{"formula": "BaHgSb2", "sg": "P4/nmm", "xc": "MACE-MPA-0 (machine-learned potential)", "remark": "doubtful: it relaxed to a cell whose proportions differ from the given one's by over 8%", "lowest zone-centre optic mode frequency (negative when imaginary) [1/cm]": -103.6}
{"formula": "CdBaSb2", "sg": "No. 129", "xc": "MACE-MPA-0 (machine-learned potential)", "lowest zone-centre optic mode frequency (negative when imaginary) [1/cm]": -94.72}
{"formula": "InSc2YC", "sg": "No. 123", "xc": "MACE-MPA-0 (machine-learned potential)", "lowest zone-centre optic mode frequency (negative when imaginary) [1/cm]": 92.97}
{"formula": "LiCrSe2", "sg": "R-3m", "xc": "PBEsol", "lowest zone-centre optic mode frequency (negative when imaginary) [1/cm]": 145.6}